{"formula": "tetragonal silver zinc aluminum telluride (AgZn2AlTe4)", "sg": "#121", "xc": "r²SCAN+rVV10", "shear modulus [GPa]": 21, "Young's modulus [GPa]": 55}
{"formula": "ZrCu4Si3", "sg": "P4/mmm", "xc": "DFT-r2SCAN", "shear modulus [GPa]": 71, "Young's modulus [GPa]": 184}
{"formula": "monoclinic zirconium nitride (Zr5N6)", "sg": "#12", "xc": "DFT-PBEsol", "shear modulus [GPa]": 149, "Young's modulus [GPa]": 366}
{"formula": "tetragonal Zr-Co-Zn compound Zr2Co2Zn", "sg": "#127", "xc": "r²SCAN+rVV10", "shear modulus [GPa]": 56, "Young's modulus [GPa]": 146}
{"formula": "BiFeO4", "sg": "I41md", "xc": "r²SCAN+U", "shear modulus [GPa]": 75, "Young's modulus [GPa]": 197}
{"formula": "orthorhombic Ag-Sn compound AgSn4", "sg": "#68", "xc": "DFT-r2SCAN", "shear modulus [GPa]": 8, "Young's modulus [GPa]": 24}
{"formula": "triclinic SbTeSe4", "sg": "#2", "xc": "r²SCAN+rVV10", "shear modulus [GPa]": 5, "Young's modulus [GPa]": 14}
{"formula": "tetragonal titanium silicide (Ti2Si)", "sg": "#139", "xc": "DFT-r2SCAN", "shear modulus [GPa]": 48, "Young's modulus [GPa]": 128}
{"formula": "tetragonal NiSi3P4", "sg": "#121", "xc": "r²SCAN+rVV10", "shear modulus [GPa]": 70, "Young's modulus [GPa]": 176}
{"formula": "rhombohedral zinc scandium gallium oxide (ZnScGaO4)", "sg": "#160", "xc": "r²SCAN+rVV10", "shear modulus [GPa]": 68, "Young's modulus [GPa]": 182}
{"formula": "HfMn3Pd12", "sg": "P4/mmm", "xc": "DFT-r2SCAN", "shear modulus [GPa]": 63, "Young's modulus [GPa]": 168}
{"formula": "orthorhombic vanadium aluminum boride (VAlB)", "sg": "#63", "xc": "DFT-r2SCAN", "shear modulus [GPa]": 147, "Young's modulus [GPa]": 347}
{"formula": "monoclinic In3PS3", "sg": "#8", "xc": "r²SCAN+rVV10", "shear modulus [GPa]": 17.5, "Young's modulus [GPa]": 45.1}
{"formula": "orthorhombic LiAl(CN2)2", "sg": "#60", "xc": "DFT-r2SCAN", "shear modulus [GPa]": 48, "Young's modulus [GPa]": 125}
{"formula": "hexagonal manganese cobalt silicide (Mn2Co3Si)", "sg": "#194", "xc": "DFT-r2SCAN", "shear modulus [GPa]": 85, "Young's modulus [GPa]": 217}
{"formula": "hexagonal Hf-Co-Ga compound HfCoGa", "sg": "#189", "xc": "DFT-r2SCAN", "shear modulus [GPa]": 80, "Young's modulus [GPa]": 204}
{"formula": "cubic Cd3Ga2Ge3O12", "sg": "#230", "xc": "DFT-r2SCAN", "shear modulus [GPa]": 71, "Young's modulus [GPa]": 184}
{"formula": "orthorhombic Ce4N3F", "sg": "#65", "xc": "DFT-r2SCAN", "shear modulus [GPa]": 71, "Young's modulus [GPa]": 173}
{"formula": "rhombohedral Ce-Co-Al compound Ce2Co15Al2", "sg": "#166", "xc": "DFT-r2SCAN", "shear modulus [GPa]": 52, "Young's modulus [GPa]": 139}
{"formula": "hexagonal barium protactinium oxide (Ba5Pa3O12)", "sg": "#189", "xc": "DFT-r2SCAN", "shear modulus [GPa]": 45, "Young's modulus [GPa]": 115}
{"formula": "monoclinic scandium aluminum nitride (Sc2AlN)", "sg": "#15", "xc": "DFT-r2SCAN", "shear modulus [GPa]": 83, "Young's modulus [GPa]": 198}
{"formula": "tetragonal Y2Hf2O5S2", "sg": "#139", "xc": "DFT-r2SCAN", "shear modulus [GPa]": 58, "Young's modulus [GPa]": 154}
{"formula": "orthorhombic zirconium titanium oxide (ZrTi2O)", "sg": "#65", "xc": "DFT-r2SCAN", "shear modulus [GPa]": 98, "Young's modulus [GPa]": 242}
{"formula": "orthorhombic yttrium copper telluride (Y2CuTe)", "sg": "#63", "xc": "r²SCAN+rVV10", "shear modulus [GPa]": 34, "Young's modulus [GPa]": 88}